{"formula": "atomic Cl adsorbed on Si-terminated Mo3Si(110) precovered with 17.7 Si per nm²", "case": "1.35 nm² cell", "xc": "RPBE//rev-vdW-DF2", "remark": "the same calculation in rev-vdW-DF2 missed its lab check on clean surfaces; the search may have missed a lower arrangement of the layer", "ΔE_ads (negative for stable adsorption) [eV]": -3.27, "ΔE_ads relative to the clean surface (positive = weaker adsorption) [eV]": -0.40}
{"formula": "In2O3 in the amorphous phase", "case": "In atom (bonded to 6 O; 3.50 Å from the defect) at an O vacancy (charge 0; the missing O was bonded to 4 In; nearest metals In at 2.0 Å, In at 2.1 Å, In at 2.3 Å, In at 2.8 Å and In at 3.4 Å)", "xc": "r²SCAN", "remark": "such values missed their lab check, which had only other elements; a learned potential made the glass; the structure isn't a minimum in HSE06; it may ionize in a larger cell", "¹¹⁵In quadrupole coupling C_Q (eQV_zz/h) [MHz]": 122, "ηQ": 0.29}
{"formula": "a-InGaO (In:Ga = 1:5)", "case": "O atom (neighbours Ga at 1.89 Å (which has 3 O), Ga at 1.90 Å (4 O), Ga at 1.92 Å (4 O); 2.17 Å from the defect) at an O vacancy holding one H (charge 0; as H on metal; the missing O was bonded to 1 In and 2 Ga; nearest metals Ga at 1.7 Å, In at 1.9 Å, Ga at 2.3 Å, Ga at 3.3 Å and In at 3.4 Å)", "xc": "r²SCAN", "remark": "a learned potential made the glass; this form is never the stable one in HSE06", "atomic s spin population ρs in the PAW sphere [electrons]": 0.009, "α minus β p-electron population in the atom's PAW sphere [electrons]": 0.045}
{"formula": "one nitrogen atom introduced into the amorphous Ta50C25N25 structure", "case": "averaged over cells, excluding ZPE", "xc": "PBEsol on rescaled r²SCAN geometries", "remark": "not checked against measurements; a most stable site has a host atom moved to another place, and a lower one may have been missed; a cell of the glass isn't fully settled; the settled glass's own saddles weren't calculated, which makes the barrier unsure; leaves out a cell with no converged saddle; exchange with the host's own atoms wasn't searched, and may be easier; for H in metallic glasses such barriers are mostly above the measured ones; a learned potential made the glass", "activation energy for diffusion Qd [eV]": 3.27}
{"formula": "the reaction H2O* → OH* + H* on Mo(321) precovered with 7.2 Cl per nm²", "case": "1.11 nm² cell", "xc": "harmonic transition-state theory on optB88-vdW//rev-vdW-DF2", "remark": "the same calculation in rev-vdW-DF2 missed its lab check on clean surfaces' barriers", "200 °C forward rate constant, log10(k/s⁻¹)": 11.0, "300 °C forward rate constant, log10(k/s⁻¹)": 11.3, "400 °C forward rate constant, log10(k/s⁻¹)": 11.5, "log10 kb (s⁻¹ per site, unit coverages) at 300 °C": 0.0}
{"formula": "amorphous phase of In-Ga-Zn-O with 3:2:1 cation stoichiometry", "case": "O atom (of a hydroxyl; neighbours Ga at 1.96 Å (which has 4 O), Zn at 2.07 Å (4 O), Ga at 2.09 Å (4 O); H at 0.980 Å; 0.98 Å from the defect) at interstitial H (charge -1; as a hydroxyl; nearest metals Ga at 2.3 Å, Ga at 2.6 Å, Zn at 2.6 Å, Ga at 2.7 Å and In at 2.9 Å)", "xc": "LAK on r²SCAN geometries", "remark": "such values missed their lab check; a learned potential made the glass; it may ionize in a larger cell; metals trap two of the electrons, and in HSE06 such forms are almost never as stable as charge +1", "¹⁷O quadrupole coupling C_Q (eQV_zz/h) [MHz]": -5.07, "ηQ": 0.23}
{"formula": "amorphous SiO2 with 4.1 OH/nm²", "case": "band of the bend of OH bonded to Si (the higher in wavenumber of 2 such; one mode per cell) at the reacting site after the step O-H* + Si(nPr)(OMe)3 → O-Si(OMe)3* + C3H8, simulation cell of 1.5 nm²", "xc": "GGA-PBEsol", "remark": "not checked against measurements; one small patch, and a learned potential made the glass; the product may have lower forms; rough, from few k-points", "IR intensity per cell summed over both in-plane directions [km/mol]": 200}
{"formula": "rutile TiO2", "case": "Os atom occupying a Ti lattice site, in the q = +4 charge state", "xc": "r²SCAN", "remark": "such values missed their lab check, which had only other elements", "initial-state chemical shift of the Ti 2p binding energy with respect to the defect-free host, averaged over 2 atoms located 3.1 Å from the center of the defect [eV]": 0.01, "initial-state shift in Ti 2p core-electron binding energy (ΔCEBE) from its perfect-crystal value, for a single atom 3.7 Å from the defect center [eV]": -0.16}
{"formula": "hexagonal La2O3", "sg": "P-3m1", "case": "vacancy–F complex (V_O–F_O), charge -2, spin 3/2, on the O site with 6 La at a mean 2.73 Å and the O site with 4 La at a mean 2.39 Å, about Cs symmetry, nucleus: O with 4 La at 2.35 to 2.46 Å, 5.98 Å from the atom with the most spin", "xc": "DD-PBE0 on HSE06 geometries", "remark": "the ground state is unsure", "¹⁷O hyperfine coupling (Axx + Ayy + Azz)/3 [MHz]": -2.58, "anisotropic ¹⁷O hyperfine coupling constant b (A∥ = a + 2b) [MHz]": -0.26, "¹⁷O quadrupole coupling constant [MHz]": -0.44, "local spin population from Voronoi analysis [electrons]": 0.008}
{"formula": "h-BN", "sg": "P63/mmc", "case": "C on N's site next to C on N's site, at the measured lattice, charge -1, spin 1/2, about C2v symmetry, nucleus: B with 2 N at 1.45 to 1.46 Å and 1 C at 1.48 Å, 1.48 Å from the atom with the most spin, mean of 2 alike", "xc": "HSE", "remark": "in a test radical the isotropic part was over 25% off the all-electron value", "boron-11 hyperfine tensor eigenvalue closest to zero [MHz]": -7.05, "intermediate-magnitude principal value of the ¹¹B hyperfine tensor [MHz]": -10.4, "principal ¹¹B hyperfine coupling constant with the largest absolute value [MHz]": -14.4, "core-polarization correction to the ¹¹B Fermi-contact hyperfine coupling [MHz]": -2.03}
{"formula": "perovskite cell of 8 SrTiO3 units with co-substitution of 2 Sr by Na and 2 Ti by Ta", "case": "one quasirandom supercell, unstressed, monoclinic Cm, pseudocubic a ≤ b ≤ c, single domain at T = 0 K under constant strain", "xc": "LDA", "remark": "the same calculation in r2SCAN+rVV10 missed its lab check; a very soft mode makes the permittivity uncertain along one axis; the cell is polar, so this may be a frozen ferroelectric's response; omits the quantum motion that keeps real SrTiO3 non-polar", "directionally averaged static relative permittivity εr": 117, "εs along a": 95.6, "b-axis static k value": 127, "εc(0)": 127}
{"formula": "splitting of SiH2N(CH3)2* into N(CH3)2* + SiH2* on the mixed silicon/titanium-terminated Ti5Si3(0001) surface", "xc": "rev-vdW-DF2", "remark": "the program warned about an electronic state", "r(N···Si) of the scissile bond in the transition structure [angstrom]": 3.27, "ν_imag of the transition state (magnitude, slab frozen) [cm-1]": 118, "q_Bader(ads) at the TS [e]": -1.21, "E_ZPE(TS) − E_ZPE(IS) [eV]": -0.06}